{"formula": "α-Al2O3(0001) (hydroxylated, bridging OH: 15.3 nm⁻²)", "case": "band of the Al-O stretch of O bonded to two Al and Hf (mixed with the bend of CH bonded to two C; one mode per cell) at the reacting site after the step O-H* + Hf(MeCp)2Me(OMe) → O-Hf(MeCp)2(OMe)* + CH4, 1.4 nm² cell", "xc": "r2SCAN+rVV10", "remark": "the product may have lower forms", "average length of the stretching bonds [Å]": 1.811, "longitudinal Cartesian force constant between the bonded atoms [eV/Å²]": 9.1, "participation of the named motion in the band [%]": 21}
{"formula": "α-cristobalite SiO2(101) with 4.9 single silanols per nm²", "case": "band of the O-H stretch of OH bonded to two Hf (one mode per cell) at the reacting site after the step Hf-O-H* + Hf(NMe2)4 → Hf-O-Hf(NMe2)3* + HNMe2 (earlier: HfCl4 binds at O-H and loses Cl as HCl, then H2O replaces the grafted group's Cl with OH, releasing HCl (three times)), 1.6 nm² cell", "xc": "r2SCAN+rVV10", "remark": "the product may have lower forms", "average length of the stretching bonds [Å]": 0.960, "longitudinal Cartesian force constant between the bonded atoms [eV/Å²]": 50.4}
{"formula": "hydroxylated monoclinic HfO2(-111), with 2.3 terminal OH and 2.3 bridging OH per nm²", "case": "band of the Hf-O stretch of O bonded to two Hf (mixed with the antisymmetric Hf-O stretch of O bonded to four Hf; one mode per cell) at the reacting site after the step O-H* + Hf(OMe)4 → O-Hf(OMe)3* + MeOH, 1.3 nm² cell", "xc": "r2SCAN+rVV10", "remark": "the product may have lower forms", "average length of the stretching bonds [Å]": 2.052, "longitudinal Cartesian force constant between the bonded atoms [eV/Å²]": 8.8, "participation of the named motion in the band [%]": 58}
{"formula": "Ir(111) (clean)", "case": "band of the antisymmetric Pt-C stretch of CH3 bonded to Pt (2 modes per cell) at the reacting site after the step Pt(MeCp)Me3 → C9H15Pt* + H* (Pt(MeCp)Me3 dissociates at a C-H bond of the ring's methyl), 1.0 nm² cell", "xc": "rev-vdW-DF2", "remark": "the product may have lower forms", "average length of the stretching bonds [Å]": 2.061}
{"formula": "Co(0001) (clean)", "case": "band of the Mo-O stretch of O bonded to two Co and Mo (one mode per cell) at the reacting site after the step MoO2Cl2 → MoOCl2* + O*, 0.8 nm² cell", "xc": "r2SCAN+rVV10", "remark": "the product may have lower forms", "average length of the stretching bonds [Å]": 1.801, "longitudinal Cartesian force constant between the bonded atoms [eV/Å²]": 24.8}
{"formula": "Si(100)-(2×1):H with one H bonded to each Si of every dimer", "case": "band of the O-C stretch of CH3 bonded to O (the lower in wavenumber of 2 such; one mode per cell) at the reacting site after the step Si-H* + Hf(OMe)4 → Si-Hf(OMe)3* + MeOH, 1.2 nm² cell", "xc": "PBEsol", "remark": "the product may have lower forms", "average length of the stretching bonds [Å]": 1.395}
{"formula": "a-InGaZnO4 surface at a coverage of 6.9 OH/nm²", "case": "band of the N-H stretch of hydrogen-bonded NH bonded to C and Si (one mode per cell) at the reacting site before the step O-SiH2(NHtBu)* + H2O → O-SiH2(OH)* + tBuNH2 (earlier: SiH2(NHtBu)2 binds at O-H and loses NHtBu as tBuNH2), 1.2 nm² cell", "xc": "r2SCAN+rVV10", "remark": "one small patch, and a learned potential made the glass", "average length of the stretching bonds [Å]": 1.025, "longitudinal Cartesian force constant between the bonded atoms [eV/Å²]": 36.6, "H···O H-bond distance [Å]": 2.00}
{"formula": "(0001) face of beta-Si3N4 carrying 6.0 NH2 sites and 6.0 NH sites per nm²", "case": "band of the antisymmetric N-H stretch of hydrogen-bonded NH2 bonded to Hf and Si (one mode per cell) at the reacting site after the step N-H* + HfCl4 → N-HfCl3* + HCl, 1.5 nm² cell", "xc": "r2SCAN+rVV10", "remark": "the product may have lower forms", "average length of the stretching bonds [Å]": 1.019, "longitudinal Cartesian force constant between the bonded atoms [eV/Å²]": 38.7, "H···N H-bond distance [Å]": 2.11}